According to r2SCAN+U+rVV10, BiCl6FrMn (P312, No. 149) has a Cl 3p-band center vs. VBM (occupied states) of -1.99 eV.

At the r2SCAN+rVV10 level, As4CaCe2Sr (P2/m, No. 10) shows an As 4p-band center vs. VBM (occupied states) of -1.23 eV.

According to r2SCAN+rVV10, BaBi2Te4 (Cmcm, No. 63) has a Te 5s-band center vs. VBM (occupied states) of -10.18 eV, a Te 5p orbital occupancy per atom of 4.7 and a Te 5p-band center vs. VBM (occupied states) of -1.64 eV.

At the r2SCAN+rVV10 level, GeRbS4Sb (P2_1/c, No. 14) shows a Sb 5s-band center vs. VBM (occupied states) of -7.75 eV, a Sb 5p orbital occupancy per atom of 2.3, a S 3p orbital occupancy per atom of 4.7 and a S 3p-band center vs. VBM (occupied states) of -2.14 eV.

According to r2SCAN+rVV10, Ba2I8Th (C2/m, No. 12) has an I 5p-band center vs. VBM (occupied states) of -1.35 eV.

According to r2SCAN+rVV10, Br8CsH2Pu (P-1, No. 2) has a H 1s-band center vs. VBM (occupied states) of -4.70 eV, a Br 4p orbital occupancy per atom of 5.2 and a Br 4p-band center vs. VBM (occupied states) of -1.30 eV.

At the r2SCAN+rVV10 level, Br6InKMg (P-31c, No. 163) shows a Br 4p-band center vs. VBM (occupied states) of -1.13 eV.

According to r2SCAN, Cu2K2PaS4 (C2/m, No. 12) has a Pa 5f-band center vs. VBM (occupied states) of -2.11 eV, a S 3p orbital occupancy per atom of 4.8 and a S 3p-band center vs. VBM (occupied states) of -4.53 eV.

At the r2SCAN+U+rVV10 level, Br9CuTl3 (Cc, No. 9) shows a Br 4p-band center vs. VBM (occupied states) of -1.74 eV.

According to r2SCAN+rVV10, BaBr6HgU (P-31c, No. 163) has a U 5f-band center vs. VBM (occupied states) of -1.18 eV, a Br 4p orbital occupancy per atom of 5.4 and a Br 4p-band center vs. VBM (occupied states) of -3.01 eV.

At the r2SCAN+rVV10 level, Br6Pb4Te (Cm, No. 8) shows a Te 5p-band center vs. VBM (occupied states) of -0.90 eV, a Br 4p orbital occupancy per atom of 5.4 and a Br 4p-band center vs. VBM (occupied states) of -2.43 eV.

At the r2SCAN+rVV10 level, Br2Cl6I3Sb (P-1, No. 2) shows a Br 4p-band center vs. VBM (occupied states) of -2.06 eV, a Cl 3p orbital occupancy per atom of 5.4 and a Cl 3p-band center vs. VBM (occupied states) of -2.49 eV.

At the r2SCAN+rVV10 level, AgTiPS5 (P-1) shows a S 3p-band center vs. VBM (occupied states) of -2.79 eV.

At the r2SCAN+rVV10 level, Sc2In3NpSe6 (C2/m) shows a Np 5f-band center vs. VBM (occupied states) of -0.87 eV, a Se 4p orbital occupancy per atom of 4.6 and a Se 4p-band center vs. VBM (occupied states) of -3.37 eV.

At the r2SCAN+rVV10 level, AcRbS4V (P2_1/m, No. 11) shows a V 3d-band center vs. VBM (occupied states) of -3.13 eV, a S 3p orbital occupancy per atom of 4.7 and a S 3p-band center vs. VBM (occupied states) of -3.23 eV.

According to r2SCAN+rVV10, As3LaMg3 (R-3, No. 148) has an As 4p-band center vs. VBM (occupied states) of -1.80 eV.

According to r2SCAN+rVV10, Br6CsNaSn (P312, No. 149) has a Br 4p-band center vs. VBM (occupied states) of -0.97 eV.

At the r2SCAN level, KLi3Pa4S12 (Im-3, No. 204) shows a S 3p-band center vs. VBM (occupied states) of -1.46 eV.

At the r2SCAN+rVV10 level, K2Se4SrU (P2/m, No. 10) shows a Se 4p-band center vs. VBM (occupied states) of -2.24 eV.

At the r2SCAN+rVV10 level, CdCsSe2Tl (C2/m, No. 12) shows a Cd 4d-band center vs. VBM (occupied states) of -8.01 eV, a Se 4p orbital occupancy per atom of 5.0 and a Se 4p-band center vs. VBM (occupied states) of -1.63 eV.

At the r2SCAN level, LaCuS2 (Pnma) shows a S 3p-band center vs. VBM (occupied states) of -2.88 eV.

According to r2SCAN+rVV10, AsK3S4 (Pnma, No. 62) has a S 3p-band center vs. VBM (occupied states) of -1.46 eV.

At the r2SCAN+rVV10 level, As3Ba3Ga (Pnma, No. 62) shows an As 4s-band center vs. VBM (occupied states) of -9.57 eV, an As 4p orbital occupancy per atom of 4.5 and an As 4p-band center vs. VBM (occupied states) of -1.36 eV.

According to r2SCAN+rVV10, Bi2CrNa3Se6 (C2/m, No. 12) has a Se 4p-band center vs. VBM (occupied states) of -2.30 eV.